| crystal | space group | system | theory | result |
|---|---|---|---|---|
| Ti7Rh9 | Cmm2, No. 35 | - | r2SCAN, from the Fermi surface | average plasma frequency ωp 3.05 eV |
| Ba2MgF6 | I4/mmm, No. 139 | - | r2SCAN | formation energy -4.07 eV/atom |
| La2NiPd5 | P4/mmm, No. 123 | - | anisotropic Eliashberg theory in PBEsol | superconducting critical temperature Tc (anisotropic Migdal–Eliashberg) 0.0 K |
| Na7LiO4 | R3m, No. 160 | - | GW (G₀W₀@r2SCAN) | calculated bandgap 4.66 eV |
| GaSbO4 | Cmmm, No. 65 | - | r2SCAN | net magnetic moment μ 0.00 μB per atom |
| LuMn2Al | I4/mmm, No. 139 | - | r2SCAN | formation energy -0.15 eV/atom |
| Ra4BiS5 | I4/m, No. 87 | - | time-dependent LDA | energy of the dominant peak in the electron energy-loss spectrum from time-dependent DFT 22.5 eV |
| LiMnO4 | Cmcm | - | HSE06 | calculated smallest direct band-gap energy Eg,dir 2.70 eV |
| NbOBr2 | C2, No. 5 | - | r2SCAN+D4 | average volume per atom 23.3 Å^3/atom |
| Ta4VWRu2 | I4/mmm, No. 139 | - | r2SCAN+rVV10 | frequency ν_NQR of the highest ⁵¹V NQR transition 0.79 MHz |
| CaZr2CF4 | P-3m1, No. 164 | - | r2SCAN+rVV10, from the optical spectrum | plasma frequency ωp of the free electrons 3.30 eV |
| Hf2Nb3H | I-4m2 | - | linear response in PBEsol | electron-phonon coupling constant λ 0.97 |
| NaLaSnSe4 | P21, No. 4 | - | r2SCAN | net magnetic moment μ 0.00 μB per atom |
| InTaS2 | P63/mmc, No. 194 | - | r2SCAN, from the optical spectrum | plasma frequency ωp of the free electrons 4.02 eV |
| sulvanite-type Cu3VTe4 | - | temperature: 300, bands: hse06, carriers: electrons, doping: 19 | strained cells' levels (r2SCAN, without spin-orbit coupling) | electron deformation potential 1.3 eV |
| trigonal Ti2C | R-3m, No. 166 | - | PBEsol | electrical resistivity at 300 K 24.0 micro-ohm cm |
| SrMgCd3 | I-4m2, No. 119 | - | r2SCAN | ρ_calc 5.54 g/cm^3; signed distance to the hull of all other phases (positive above) 37 meV atom⁻¹; E_coh 1.60 eV/atom; electronic density of states at the Fermi level N(EF) 0.54 per eV per atom |
| Bi3IBr | C2/m, No. 12 | - | r2SCAN+rVV10 | electron density-of-states effective mass 0.41 m_0; lightest principal electron mass 0.13 m_0; electron effective mass in the heaviest direction 0.47 m_0; energy of the next band above the CBM at the same k-point, relative to the CBM 0.42 eV; hole density-of-states effective mass 1.46 m_0; hole effective mass in the lightest direction 0.82 m_0 |
| TaPt2 | Cmcm, No. 63 | - | phonons alone in PBEsol, at 300 K | electron mean free path λ (300 K) 8.0 nm |
| Ba2BiNbO6 | R-3, No. 148 | - | a calculation of effective masses (r2SCAN on HSE06's structure, without spin-orbit coupling) | avg. mh* 0.43 m_0; electron density-of-states effective mass 1.36 m_0; lightest principal electron mass 0.60 m_0; electron effective mass in the heaviest direction 0.63 m_0; energy of the next band above the CBM at the same k-point, relative to the CBM 0.37 eV; hole density-of-states effective mass 0.71 m_0 |
| SrTi2SnO6 | R3m | - | r2SCAN | formation energy -2.94 eV/atom |
| NaMnP | P4/nmm, No. 129 | - | r2SCAN | net magnetic moment μ 0.00 μB per atom |
| Tl2Zn3SeS4 | R3m | - | r2SCAN+rVV10 | formation energy -0.68 eV/atom |
| HfCo2Si2 | I4/mmm, No. 139 | - | PBEsol | lowest principal resistivity ρ_min at 300 K (phonon scattering only) 7.73 micro-ohm cm; electrical resistivity anisotropy ratio (max/min) 2.43; resistivity of a square wire of width 8 nm at 300 K 15.7 micro-ohm cm |